First-principles data

CoPb₂ (#140) by r2SCAN → lowest optical-branch frequency at the BZ center (negative for an imaginary mode) 60.41 cm⁻¹
CrB (#62) by HSE06 → lowest optical-branch frequency at the BZ center (negative for an imaginary mode) 150.5 cm⁻¹
BaSrLaRuO₆ (#146), +1.5% uniaxial strain along [11-20] by HSE06 (remark: not the ground state) → lowest optical-branch frequency at the BZ center (negative for an imaginary mode) 65.03 cm⁻¹
MgVI₄ (#166) by rVV10 → lowest optical-branch frequency at the BZ center (negative for an imaginary mode) 19.20 cm⁻¹
BaMgZrSe₄ (#125), +2.4% biaxial strain in the (001) plane by PBEsol → lowest optical-branch frequency at the BZ center (negative for an imaginary mode) 35.00 cm⁻¹, average ε_∞ 5.226, n_avg (long-wavelength limit, mean over directions) 2.286, refractive index difference n_e − n_o -0.077
TlPbI3 (R-3) by r2SCAN → lowest optical-branch frequency at the BZ center (negative for an imaginary mode) 20.72 cm⁻¹
ScHf₅ (#189) by r2SCAN → lowest optical-branch frequency at the BZ center (negative for an imaginary mode) 92.45 cm⁻¹
InSbV₂O₈ (#3), on the lattice of BiSbV2O8 by HSE06 → lowest optical-branch frequency at the BZ center (negative for an imaginary mode) -114.5 cm⁻¹
BaSr₂Zn₃O₆ (#5), at 3 GPa by PBEsol → lowest optical-branch frequency at the BZ center (negative for an imaginary mode) 56.26 cm⁻¹, average ε_∞ 4.100, n_avg (long-wavelength limit, mean over directions) 2.025
Sc₃MnIn₂ (#123) by PBEsol → lowest optical-branch frequency at the BZ center (negative for an imaginary mode) 77.18 cm⁻¹
1T-SiTe2 (P-3m1) by optB88-vdW → lowest optical-branch frequency at the BZ center (negative for an imaginary mode) 86.13 cm⁻¹
ZnHg3S4 (Amm2) by LDA → lowest optical-branch frequency at the BZ center (negative for an imaginary mode) 20.07 cm⁻¹